DFT results

[LDA] Zr2NbGe6 in C222, on the lattice of Ta2NbGe6: average DOS within approximately ±0.2 eV of the Fermi level = 0.274 states/eV per atom
[r2SCAN] RuBC in #187: average DOS within approximately ±0.2 eV of the Fermi level = 0.446 states/eV per atom, ⟨v_F⟩ = 5.196 10⁵ m/s, DOS spin polarization near E_F = -28.87 %, maximum site-projected spin moment = 1.349 μ_B
[r2SCAN+D3(BJ)] AuIn2Sb2 in P-1: average DOS within approximately ±0.2 eV of the Fermi level = 0.344 states/eV per atom
[r2SCAN] WSe3 in Pm-3m: average DOS within approximately ±0.2 eV of the Fermi level = 0.666 states/eV per atom, ⟨v_F⟩ = 5.926 10⁵ m/s
[PBE] ReMnPt4Ga2 in #166, P = 1.5 GPa: average DOS within approximately ±0.2 eV of the Fermi level = 0.672 states/eV per atom, DOS spin polarization near E_F = -3.64 %
[PBE] Cd2SSe in #123 (remark: doubtful): average DOS within approximately ±0.2 eV of the Fermi level = 0.091 states/eV per atom
[SCAN] MoAs in #109: average DOS within approximately ±0.2 eV of the Fermi level = 0.620 states/eV per atom, ⟨v_F⟩ = 3.794 10⁵ m/s
[MS2] nickeline (NiAs): average DOS within approximately ±0.2 eV of the Fermi level = 0.460 states/eV per atom
[LDA (VWN)] ZrCl3 in #193 (remark: doubtful: the k-points may have missed a band edge, or a crossing of bands): average DOS within approximately ±0.2 eV of the Fermi level = 0.357 states/eV per atom
[LDA] β-WP2, -2.4% axial strain in the [100] direction: average DOS within approximately ±0.2 eV of the Fermi level = 0.167 states/eV per atom, strain energy = 7.888 meV atom⁻¹, uniaxial stress (tension positive) = -7.277 GPa
[LDA] theta-CuGa2, +1.5% strain along the [110] axis, no transverse cell relaxation: average DOS within approximately ±0.2 eV of the Fermi level = 0.247 states/eV per atom, ⟨v_F⟩ = 11.31 10⁵ m/s, strain energy = 1.819 meV atom⁻¹, uniaxial stress (tension positive) = 2.498 GPa
[PBEsol] RbLaSn2S6 in #123, keeping the RbLaTi2S6 lattice: average DOS within approximately ±0.2 eV of the Fermi level = 0.150 states/eV per atom